Simulation summary

When Na2CeTiS4 (space group No. 10) is calculated with r²SCAN, the Vzz(Ti) is 5.77 ×10²¹ V/m², the EFG asymmetry (Ti) is 0.55, the unsigned quadrupole coupling constant (QCC) of Ti is 34.4 MHz and the highest ν_NQR(Ti) is 7.15 MHz. When ordered LaSe0.5S0.5 (space group No. 123) is calculated with r2SCAN+rVV10, the Vzz(Se) is 0.06 ×10²¹ V/m², the EFG asymmetry (Se) is 0.00, the Vzz(S) is -0.06 ×10²¹ V/m², the EFG asymmetry (S) is 0.00, the unsigned quadrupole coupling constant (QCC) of S is 0.098 MHz and the highest ν_NQR(S) is 0.049 MHz. We ran r²SCAN on CoNi2Ga4 (space group No. 139) and found that its Vzz(Co) is -4.52 ×10²¹ V/m², its EFG asymmetry (Co) is 0.00, its unsigned quadrupole coupling constant (QCC) of Co is 45.9 MHz, its highest ν_NQR(Co) is 9.83 MHz, its Vzz(Ni) is 0.77 ×10²¹ V/m² and its EFG asymmetry (Ni) is 0.87. We ran r2SCAN+rVV10 on Ra3Sb2S8 (space group No. 164) and found that its Vzz(Sb) is -0.45 ×10²¹ V/m², its EFG asymmetry (Sb) is 0.00, its unsigned quadrupole coupling constant (QCC) of Sb is 5.89 MHz and its highest ν_NQR(Sb) is 1.77 MHz. We ran r²SCAN on CuRh2Se4 (space group C2/m) and found that its Vzz(Cu) is -3.11 ×10²¹ V/m², its EFG asymmetry (Cu) is 0.47, its unsigned quadrupole coupling constant (QCC) of Cu is 16.5 MHz, its highest ν_NQR(Cu) is 8.57 MHz, its Vzz(Rh) is 3.02 ×10²¹ V/m² and its EFG asymmetry (Rh) is 0.21. When Fr5AgO2Te (space group P4/mmm) is calculated with r2SCAN+rVV10, the Vzz(Ag) is -27.4 ×10²¹ V/m², the EFG asymmetry (Ag) is 0.00, the Vzz(O) is 8.94 ×10²¹ V/m², the EFG asymmetry (O) is 0.00, the unsigned quadrupole coupling constant (QCC) of O is 5.53 MHz and the highest ν_NQR(O) is 1.66 MHz. When Ca3Ga2As4 (space group No. 58) is calculated with r²SCAN, the Vzz(Ga) is -2.43 ×10²¹ V/m², the EFG asymmetry (Ga) is 0.60, the unsigned quadrupole coupling constant (QCC) of Ga is 10.1 MHz and the highest ν_NQR(Ga) is 5.32 MHz. We ran r²SCAN on CaCu2(P2O7)2 (space group P-1) and found that its Vzz(Ca) is -5.11 ×10²¹ V/m², its EFG asymmetry (Ca) is 0.25, its unsigned quadrupole coupling constant (QCC) of Ca is 5.04 MHz and its highest ν_NQR(Ca) is 1.07 MHz.